Formula  Case  Theory  Remark  Atomic s spin population ρ_s in the PAW sphere [electrons]  p-electron spin moment of the atom within its PAW sphere [electrons]  d spin density integrated over the atom's PAW sphere [electrons]
amorphous-phase Ga₂O₃  Ga atom (neighbours O at 1.89, 1.91, 1.92, 1.97 and 2.07 Å; nearest metal Ga at 2.86 Å; 4.48 Å from the defect) at an O vacancy (charge +1; the missing O was bonded to 3 Ga; nearest metals Ga at 1.8 Å, Ga at 2.1 Å, Ga at 3.0 Å, Ga at 3.2 Å and Ga at 3.3 Å)  LAK on r2SCAN geometries  a learned potential made the glass; this form is never the stable one in HSE06  0.001  0.001  0.000